First-principles data

Compound & Space group & System & Functional & Remark & Result & observed \\
\hline
Ba:Hf$_{0.5}$Zr$_{0.5}$O$_{2}$ in the antipolar Pbca phase, 9.38 cation% Ba, with compensating V_O on 4.69% of O sites & - & no applied stress, one SQS realization with cell contents Zr$_{15}$Hf$_{14}$Ba$_{3}$O$_{61}$ & r2SCAN+rVV10 & - & average QTAIM atomic charge of Ba 1.54 e; average QTAIM atomic charge of Hf 2.71 e; average QTAIM atomic charge of Zr 2.67 e; average QTAIM atomic charge of O -1.35 e & - \\
ScCu$_{4}$Sn & F-43m, #216 & r²SCAN geometry & PBEsol + Boltzmann transport with a constant relaxation time & the same calculation in r2SCAN missed its lab check on Hall coefficients for a constant mean free path; the lattice has imaginary phonons at 295 K in one or more functionals & ordinary low-field Hall coefficient R$_{H}$ at 295 K (negative for electrons) -3.56 ×10⁻¹⁰ m³/C & - \\
wz-Al$_{0.75}$Sc$_{0.25}$N with a cation-site Ga concentration of 16.7% & - & (0001) monodomain film, in-plane biaxial strain +3%, a single quasi-random Al$_{28}$Sc$_{12}$Ga$_{8}$N$_{48}$ configuration & PBEsol & the same calculation in r2SCAN+rVV10 missed its lab check & effective d$_{33}$ of a film clamped by its substrate, along the film normal 18.17 pm/V & - \\
amorphous SiO2 with 4.1 OH per nm² & - & (cyclopentadienyl)indium adsorbed on a full inhibitor layer of (dimethylamino)trimethylsilane (bound by SiMe3(NMe2) + H* → SiC3H9* + C2H7N; 2.8 per nm²), 1.45 nm² cell & r2SCAN+rVV10 & one patch of a glass that a learned potential made; the slab has a lower form & shortest H–O distance between the molecule and the surface (H in the molecule, O in the surface) 2.38 angstrom; vertical distance of the precursor's In above the undisturbed layer's highest heavy atom 1.4 angstrom; net charge of the adsorbed molecule by Bader charge analysis 0.03 e & - \\
the gas-phase abstraction Ga(CH3)3 + H → Ga(CH2)(CH3)2 + H2 & - & - & transition-state theory with Eckart tunneling on PW6B95-D3(BJ)//ωB97X-D3(BJ) & - & log₁₀ of the second-order rate constant (cm³ molecule⁻¹ s⁻¹) in the infinite-pressure limit at 100 °C -13.4; log₁₀ of the second-order rate constant (cm³ molecule⁻¹ s⁻¹) in the infinite-pressure limit at 200 °C -12.8; log₁₀ of the second-order rate constant (cm³ molecule⁻¹ s⁻¹) in the infinite-pressure limit at 300 °C -12.3; log₁₀ of the second-order rate constant (cm³ molecule⁻¹ s⁻¹) in the infinite-pressure limit at 400 °C -12.0 & - \\
Si & - & interstitial boron, spin state with total moment 1 μB for defect charge 0 and 0 μB for defect charge -1 & r2SCAN & one charge is never the lowest (negative U); this method missed its lab check & (0/-1) defect level above the top of the valence band 0.59 eV; (0/-1) defect level below the bottom of the conduction band 0.18 eV & Si (Fd-3m): defect level below the conduction band = 0.45 eV (single crystal, for B, acceptor (-/0), interstitial B, electron-irradiated, DLTS), defect level below the conduction band = 0.45 eV (for B, interstitial, acceptor, (0/-), negative U) \\
gaseous SO & - & name: sulfur monoxide & ωB97X-D3(BJ) & - & S Hirshfeld charge 0.20 e; O Hirshfeld charge -0.20 e; net Hirshfeld spin population at the S site 1.30; net Hirshfeld spin population at the O site 0.70 & - \\
NbReSi & Ima2 & r2SCAN structure, axes c < a < b & r2SCAN+SOC & - & ⟨v$_{F}$⟩ 2.14 ×10⁵ m/s & - \\